When Ti$_3$NbRh$_4$ (Pmma) is calculated with r2SCAN meta-GGA, the reflectance (450 nm) is 51 %, the reflectance (550 nm) is 53 %, the reflectance (633 nm) is 58 % and the reflectance (650 nm) is 58 %.
When Hf$_3$Ni$_4$Si$_2$ (P$\bar{6}$2m) is calculated with r2SCAN meta-GGA, the reflectance (450 nm) is 49 %, the reflectance (550 nm) is 57 %, the reflectance (633 nm) is 53 % and the reflectance (650 nm) is 53 %.
We ran r2SCAN meta-GGA on LaZn$_2$Sn$_2$ (Cmcm) and found that its reflectance (450 nm) is 59 %, its reflectance (550 nm) is 62 %, its reflectance (633 nm) is 60 % and its reflectance (650 nm) is 60 %.
We ran r2SCAN meta-GGA on NiRuZnGe (Pmmm) and found that its reflectance (450 nm) is 48 %, its reflectance (550 nm) is 53 %, its reflectance (633 nm) is 56 % and its reflectance (650 nm) is 56 %.
When MnNi$_5$Ge (P4/mmm) is calculated with r2SCAN meta-GGA, the reflectance (450 nm) is 59 %, the reflectance (550 nm) is 64 %, the reflectance (633 nm) is 61 % and the reflectance (650 nm) is 61 %.
We ran r2SCAN meta-GGA on BaRu$_2$Si$_2$ (Fddd) and found that its reflectance (450 nm) is 47 %, its reflectance (550 nm) is 47 %, its reflectance (633 nm) is 41 % and its reflectance (650 nm) is 41 %.
We ran r2SCAN meta-GGA on Sr3Cu2Ga4 (C2/m) and found that its reflectance (450 nm) is 52 %, its reflectance (550 nm) is 55 %, its reflectance (633 nm) is 56 % and its reflectance (650 nm) is 57 %.
We ran r²SCAN+rVV10 on Ba$_6$Bi$_2$NS (Fm$\bar{3}$m) and found that its reflectance (450 nm) is 35 %, its reflectance (550 nm) is 33 %, its reflectance (633 nm) is 32 % and its reflectance (650 nm) is 31 %.
When Ti$_2$NbCu (P4/mmm) is calculated with r2SCAN meta-GGA, the reflectance (450 nm) is 54 %, the reflectance (550 nm) is 58 %, the reflectance (633 nm) is 60 % and the reflectance (650 nm) is 60 %.
When YNi$_3$Ga$_2$ (P6/mmm) is calculated with r2SCAN meta-GGA, the reflectance (450 nm) is 46 %, the reflectance (550 nm) is 59 %, the reflectance (633 nm) is 65 % and the reflectance (650 nm) is 64 %.
When ScZr2AlN (P4/mmm) is calculated with r2SCAN meta-GGA, the reflectance (450 nm) is 57 %, the reflectance (550 nm) is 52 %, the reflectance (633 nm) is 46 % and the reflectance (650 nm) is 45 %.
We ran r2SCAN meta-GGA on HfNb$_2$Ga (Cmcm) and found that its reflectance (450 nm) is 50 %, its reflectance (550 nm) is 59 %, its reflectance (633 nm) is 60 % and its reflectance (650 nm) is 60 %.
When HfZr$_2$Co (Pnma) is calculated with r2SCAN meta-GGA, the reflectance (450 nm) is 55 %, the reflectance (550 nm) is 57 %, the reflectance (633 nm) is 57 % and the reflectance (650 nm) is 57 %.
When Ag$_5$PTe$_2$Se$_4$ (Amm2) is calculated with r²SCAN+rVV10, the reflectance (450 nm) is 35 %, the reflectance (550 nm) is 36 %, the reflectance (633 nm) is 36 % and the reflectance (650 nm) is 36 %.
When LaMgNi8B2 (P6/mmm) is calculated with r2SCAN meta-GGA, the reflectance (450 nm) is 52 %, the reflectance (550 nm) is 62 %, the reflectance (633 nm) is 63 % and the reflectance (650 nm) is 62 %.
We ran r2SCAN meta-GGA on Zr$_2$NiSi$_3$ (Fmmm) and found that its reflectance (450 nm) is 50 %, its reflectance (550 nm) is 50 %, its reflectance (633 nm) is 51 % and its reflectance (650 nm) is 51 %.